| compound | system | theory | result |
|---|---|---|---|
| MoO₂Br₂ + H₂ → MoH(O)(OH)Br₂ addition transition state in the gas phase | reaction path with spin multiplicity 1 | ωB97X-D3(BJ) | H-H distance (breaking bond) 1.09 Å; H-H Mayer bond order (breaking bond) 0.32; Mo-H distance (forming bond) 1.82 Å; Mo-H Mayer bond order (forming bond) 0.61; H-O distance (forming bond) 1.24 Å; H-O Mayer bond order (forming bond) 0.40 |
| the gas-phase abstraction SiH4 + H → SiH3 + H2 | - | ωB97X-D3(BJ) | H-H distance (new bond in the second product) 0.76 Å; H-H Mayer bond order (new bond in the second product) 1.00 |
| transition state of the gas-phase protolysis MoH2Cp2 + CH3OH → MoH(CH3O)Cp2 + H2 | reaction path with spin multiplicity 1 | ωB97X-D3(BJ) | H-H distance (forming bond) 1.00 Å; H-H Mayer bond order (forming bond) 0.55 |
| transition state of the gas-phase silylation SiH(N(CH3)2)3 + SiH4 → CH3N(CH3)Si(N(CH3)2)(SiH3)N(CH3)CH3 + H2 | reaction path with spin multiplicity 1 | ωB97X-D3(BJ) | H-H distance (forming bond) 1.08 Å; H-H Mayer bond order (forming bond) 0.33 |